Calculated properties

CsBaBi (space group P6<sub>3</sub>/mmc) was studied in r2SCAN with spin-orbit coupling, where its inversion energy by r2SCAN (negative if inverted) equals 0.65 eV.
Within r2SCAN with spin-orbit coupling, K<sub>2</sub>PtBi<sub>2</sub> (space group Cmcm) is found to have an inversion energy by r2SCAN (negative if inverted) of 0.27 eV.
IrF6 (space group R-3) (spins: c) was studied in r2SCAN with spin-orbit coupling, where its inversion energy by r2SCAN (negative if inverted) equals 3.14 eV.
Within r2SCAN with spin-orbit coupling, NaCaBi (space group Pnma) is found to have an inversion energy by r2SCAN (negative if inverted) of 0.67 eV.
Within r2SCAN with spin-orbit coupling, LiFeSe2 (space group I-42d) (spins: c) is found to have an inversion energy by r2SCAN (negative if inverted) of 1.31 eV.
Bi<sub>2</sub>SnTe<sub>4</sub> (space group R-3m) was studied in r2SCAN with spin-orbit coupling, where its inversion energy by r2SCAN (negative if inverted) equals -0.14 eV.
Within r2SCAN with spin-orbit coupling, Cs2AgAuCl6 (space group I4/mmm) is found to have an inversion energy by r2SCAN (negative if inverted) of 0.90 eV.
Within r2SCAN with spin-orbit coupling, tetragonal K2HgSnTe4 (space group I-42m, no. 121) is found to have an inversion energy by r2SCAN (negative if inverted) of 0.95 eV.
Within r2SCAN with spin-orbit coupling, TlHg<sub>2</sub>SbTe<sub>4</sub> (space group R-3m) is found to have an inversion energy by r2SCAN (negative if inverted) of 0.67 eV.